Simulation summary

[r²SCAN+SOC] monoclinic ordered Ta₀.₂₅Nb₀.₇₅VO₅ (space group Pm), conduction-band electrons: absolute Seebeck coefficient S(T = 300 K) at doping level N = 1e+18 cm⁻³ = -503 μV/K, absolute Seebeck coefficient S(T = 300 K) at doping level N = 1e+19 cm⁻³ = -310 μV/K, absolute Seebeck coefficient S(T = 300 K) at doping level N = 1e+20 cm⁻³ = -143 μV/K, absolute Seebeck coefficient S(T = 300 K) at doping level N = 1e+21 cm⁻³ = -41 μV/K
[DFT (r2SCAN)] alpha-calcium borohydride (space group Fddd): ν of the strongest IR band = 2447 cm^-1, maximum IR mode intensity = 918 km/mol, total infrared intensity = 4195 km/mol, ωLO,max = 2482 cm^-1